Calculated properties

compound, symmetry, theory, remark, enthalpy of mixing ΔH_mix from the P4/mmm end members Cs2PbCdBr6 and Cs2PbCdCl6 [meV per atom]
orthorhombic Cs2PbCdBr5Cl, Pmmm, DFT (r2SCAN), doubtful: the cell and its end members may not have kept one structure, 11.76